Calculations on Be₄W₅B₂ (space group I4/mmm) with r2SCAN yield a calculated band gap E_g of 0.00 eV. In the lab, CrN (phase not stated) shows an ordered moment of 2.4 μB (for Cr, 77 K). With r2SCAN, we obtain for CrN (space group P6̄m2) a maximum local magnetic moment of 1.79 μ_B, a net magnetization of 0.00 T, a magnitude of the spin polarization at the Fermi level of 0.00 % and a magnetic energy difference ΔE = E_other − E_FM (lowest-energy other order) of -76.7 meV per magnetic atom. Calculations on Co2NbMoS6 (space group R-3m) with r²SCAN+rVV10 yield an atomic volume of 16.4 Å3/atom. Calculations on Mg3V2O5 (space group C2/m) with r²SCAN+U yield a shear modulus of 124 GPa and an elastic modulus (E) of 300 GPa. Calculations on Ba4Mn2TaSbO11F (space group Cmc21) with r2SCAN yield a shear modulus of 56 GPa and an elastic modulus (E) of 145 GPa. With r2SCAN, we obtain for Gd₂Ge₂O₇ (space group P1) an E_f of -2.77 eV atom⁻¹. Calculations on Ag₃Co₃Sb₄ (space group I4̄3d) with r²SCAN+rVV10 yield a ρ of 8.59 g/cm3, an energy relative to competing phases of 337 meV atom⁻¹, a cohesive energy of 3.31 eV atom⁻¹ and a density of states at the Fermi level of 0.73 per eV per atom. Calculations on Co₃Se₄ (space group C2/c) with r2SCAN yield a magnetic moment per atom of 0.00 μ_B/atom. Calculations on RuMnTc₃V₃ (space group R3m) with r²SCAN+rVV10 yield a maximum local magnetic moment of 3.36 μ_B, a net magnetization of 0.36 T, a magnitude of the spin polarization at the Fermi level of 60 % and a magnetic energy difference ΔE = E_other − E_FM (lowest-energy other order) of 93 meV per magnetic atom. With r²SCAN+U, we obtain for BaNi2SiO6 (space group P-6m2) an E_f of -2.12 eV atom⁻¹. With r2SCAN, we obtain for Ta₄B₃ (space group Pmmn) a ρ of 14.69 g/cm3, an energy relative to competing phases of 22 meV atom⁻¹, a cohesive energy of 7.96 eV atom⁻¹ and a density of states at the Fermi level of 0.30 per eV per atom. Calculations on Ni₂NdSbO₆ (space group P6₃/m) with r²SCAN+U+rVV10 yield a ρ of 6.77 g/cm3 and an energy relative to competing phases of 54 meV atom⁻¹.